## V2MoCr in Fm-3m, -0.75% uniaxial strain along [110]
DFT-PBEsol results
volume: 13 Å³ per atom

## ordered Sn₀.₁₂₅Ge₀.₇₅Si₀.₁₂₅ in I4̄, no. 82, +3% biaxial (001) strain at constant perpendicular cell length
GFN1-xTB (tight binding) results
energy relative to the unstrained cell: 20.27 meV/atom
mean in-plane stress, positive in tension: 4.082 GPa

## WCoPt in Imm2, no. 44
DFT-r2SCAN results
longest distance from Pt to its first shell of neighbours: 2.716 Å

## Pb5SSe2Te2 in I4mm
DFT-PBEsol results
energy of formation: -0.4 eV per atom

## RbCa₂O₆I in R3̄, no. 148
DFT-r2SCAN results
mean electron mass: 0.63 electron masses

## HfRuN₂ in Pmma, no. 51
DFT-HSE06 results
density of states within about 0.2 eV of the Fermi level: 0.294 states/eV per atom

## TaSe₄ in P4/mcc, no. 124
PET-OMAD-S (machine-learned potential) results
shear modulus (Hill average): 33.41 GPa
Young's modulus (Hill average): 79.73 GPa
elastic constant C11: 109.4 GPa
elastic constant C12: 14.28 GPa
elastic constant C13: 7.81 GPa
elastic constant C33: 111.5 GPa

## Ta₂W₂Mo in I4mm, no. 107, uniaxially strained by +3% along [100]
SevenNet-l3i5 (machine-learned potential) results
volume: 17 Å³ per atom

## NaIn3P2Te2 in P-4m2, -3% biaxial strain in the (001) plane, other dimensions held
HISS results
calculated band gap: 1.6 eV

## Ca₃AgMg₂ in P4/mmm, no. 123, constrained to the Ca₃AgIn₂ lattice
DFT-HSE06 results
calculated band gap: 0.0 eV

## In2PAs in C2/m
TM results
remark: doubtful
mean electron mass: 0.18 electron masses

## CsYIn₂I₄Br₂ in P1, no. 1, +2% axial strain along [001] at fixed cross-section
DFT (LDA) results
energy relative to the unstrained cell: 0.684 meV/atom
uniaxial stress, positive in tension: 0.248 GPa